Calculated properties

SrZnPF (P4/nmm)
functional: r²SCAN
percentage change in lattice constant a for a volume change of 1%: 0.28
percent c-axis strain at 1% volumetric strain: 0.44